Simulation summary

Crystal; Symmetry; Case; Theory; Remark; Result
tetragonal Ga₄PAsSb₂; P4̄m2; -; HISS+SOC; doubtful; effective mass of electrons 0.10 m₀
orthorhombic Mn₂FeRu; Pmm2; at 4 GPa; DFT-PBEsol; without LO-TO splitting; ω_max(Γ) 292 cm-1
monoclinic Ba₂SrCdS₄; P2/m; -; DFT-r2SCAN; without LO-TO splitting; ω_max(Γ) 261 cm-1
rhombohedral CaMgAsCl; R3̄m; -; HSE06+D3; without LO-TO splitting; ω_max(Γ) 304 cm-1
orthorhombic SiSn; Pmma; at 8 GPa; DFT-r2SCAN; -; "lattice parameter a 4.022 Å; lattice parameter b 4.124 Å; c-axis lattice parameter 5.873 Å; ρ 5.005 g/cm3; average nearest-neighbor distance ⟨dNN⟩ 2.432 Å; d_min(Si–first shell) 2.349 Å"
monoclinic TiTa₂W₃; P2/m; -; DFT-HSE06; -; ΔEf -0.02 eV atom⁻¹
orthorhombic Zn₃STe₂; Imm2; -; evGW0@r²SCAN; -; calculated direct band gap 2.441 eV
tetragonal AlSc₃Ru₂; P4/mmm; -; WC; -; ΔEf -0.61 eV atom⁻¹
trigonal ScTlGeI₆; P312; -; DFT-r2SCAN; -; atomic volume 42.0 Å3/atom
rhombohedral Sc₂In₂S; R3̄m; uniaxially strained by -1.5% along [112̄0], zero transverse strain; DFT-HSE06; -; calculated bandgap energy 0.00 eV
orthorhombic gallium orthoniobate; Pnc2; -; HSE06+BSE; -; "binding energy of the lowest Q = 0 exciton 0.598 eV; photon energy of the first optically allowed exciton resonance 4.184 eV; real part of the complex refractive index at 589 nm with excitonic effects 2.383"
trigonal KNaTiF₆; P312; +3% (101̄0) biaxial strain; GW (G0W0@r²SCAN); -; calculated bandgap energy 9.91 eV
rhombohedral CdIn₄P₄Se; R3m; -; r²SCAN+D3(BJ); -; mh* (harmonic average over directions) 0.198 m₀
trigonal AlPSiSe; P3m1; -; MACE-MPA-0+D3(BJ) (machine-learned potential); -; ΔEf -0.37 eV atom⁻¹
rhombohedral PtSn₂Se₆; R3̄; -; mBEEF; -; effective mass of electrons 0.53 m₀
trigonal In₂Ga₂As₃Sb; P3m1; uniaxial [11̄00] strain of +1.6%; GFN1-xTB (tight binding); -; "elastic strain energy 0.851 meV per atom; longitudinal stress in uniaxial tension (+) or compression (−) 0.765 GPa"
cubic CuV₂O₄; Fd3̄m; -; TASK; not the ground state; "N(E) within ~0.4 eV of EF 0.667 states/eV per atom; spin polarisation of the electronic states near the Fermi level 99.99 %; highest spin moment of any atom 1.771 μB"
HfNbP; P-62m; -; DFT-HSE06; -; atomic volume 16.6 Å3/atom
hexagonal tripotassium arsenide; P6₃/mmc; -; DFT (LDA); doubtful: the gap is so narrow that the bands may be crossed or inverted; calculated bandgap energy 0.13 eV
monoclinic NaPS₂; C2/c; lattice fixed to that of NaAsS₂; N12; without LO-TO splitting; ω_max(Γ) 485 cm-1
orthorhombic Sn₄SSe₃; Pmmm; -; DFT-r2SCAN; -; "ρ 5.834 g/cm3; average nearest-neighbor distance ⟨dNN⟩ 2.958 Å; lattice parameter a 4.206 Å; lattice parameter b 5.981 Å; c-axis lattice parameter 8.415 Å; average distance from the Sn site to its 6 nearest neighbors 2.980 Å"
monoclinic In₃GaTe₂SeS; Cm; -; r²SCAN+D3(BJ); -; "mh* (harmonic average over directions) 0.311 m₀; maximum phonon frequency at Γ (simulation cell) 287.4 cm-1; alloy formation enthalpy from the Cm parent compounds In₃GaTe₂Se₂ and In₃GaTe₂S₂ -2.512 meV per atom"
tetragonal CaRu₂GeAs; I4mm; +0.5% (100) biaxial strain; DFT-HSE06; -; lowest ω_opt(Γ) (< 0 if imaginary) 148.7 cm-1
tetragonal Pt₃Ni₂Cd; P4/mmm; -; vdW-DF-C09; -; net magnetic moment μ 0.28 μ_B/atom
cubic Mg₂NiPd; Fm3̄m; -; DFT (LDA); without LO-TO splitting; ω_max(Γ) 318 cm-1
LaW2Si2C; P4/mmm; -; PET-OMAD-S (machine-learned potential); -; atomic volume 16.1 Å3/atom
Ni2Ag3; R-3m; -; DFT-PBEsol; -; "N(E) within ~0.2 eV of EF 0.805 states/eV per atom; spin polarisation of the electronic states near the Fermi level -32.30 %; shear modulus (VRH average) 52.77 GPa; Young's modulus E in the Hill approximation 141.8 GPa; C11 245.3 GPa; C12 118.0 GPa"
orthorhombic AuAgIn₃Sn; Pmm2; at 3 GPa; DFT-PBEsol; -; lowest ω_opt(Γ) (< 0 if imaginary) 51.53 cm-1
21R-carborundum; -; uniaxially strained by +3.6% along [11̄00], zero transverse strain; DFT-PBEsol; -; "elastic strain energy 19.65 meV per atom; longitudinal stress in uniaxial tension (+) or compression (−) 16.50 GPa"
cubic tin(IV) oxide; Pa3̄; uniaxial [111] strain of -0.5%; N12; -; "elastic strain energy 0.314 meV per atom; longitudinal stress in uniaxial tension (+) or compression (−) -1.502 GPa"
monoclinic SnTiSi₂O₇; C2; -; LC-ωPBE; -; calculated bandgap energy 7.65 eV
rhombohedral K₄ZnSb₂; R3̄m; -2% (101̄0) biaxial strain; DFT-HSE06; -; lowest ω_opt(Γ) (< 0 if imaginary) 22.07 cm-1